DFT results

Q: What does transition-state theory on optB88-vdW//r2SCAN+rVV10 (no better than guessing on published processes) give for the initial uptake of MoOF4 with no inhibitor on bare platinum(111) versus amorphous SiO₂, OH coverage 4.1 nm⁻² (precursor pressure at the surface 10 Pa) (remark: r2SCAN+rVV10 missed its lab check on sticking probabilities; first steps on ideal surfaces, not a film's selectivity; one patch of a glass that a learned potential made; the limits are for a further step that takes 1 s or no time; the slab has a lower form; this approach missed its lab check on selectivity)?
A: The lower bound on log10(r_uptake on Pt(111) / r_uptake on SiO₂) at 250 °C is -19.3, the lower bound on log10(r_uptake on Pt(111) / r_uptake on SiO₂) at 400 °C is -17.8, the lower bound on log10(r_uptake on Pt(111) / r_uptake on SiO₂) at 550 °C is -16.6, the upper limit of the common logarithm of the uptake rate on Pt(111) divided by that on SiO₂, 250 °C is -8.6, the upper limit of the common logarithm of the uptake rate on Pt(111) divided by that on SiO₂, 400 °C is -6.8 and the upper limit of the common logarithm of the uptake rate on Pt(111) divided by that on SiO₂, 550 °C is -5.4.